r²SCAN+D3(BJ) run on trigonal Hf2TiTe6 [P-3m1], biaxially strained by +2% in the (0001) plane, cell otherwise fixed (remark: without LO-TO splitting) finished: highest-frequency Γ mode without LO–TO splitting = 238 cm⁻¹
SOGGA11 run on tetragonal CaSnTe2 [P4/mmm], under biaxial strain of -3% in the (001) plane finished: energy difference ΔE with respect to the unstrained lattice = 27.56 meV atom⁻¹, average in-plane normal stress (+ tensile, − compressive) = -4.815 GPa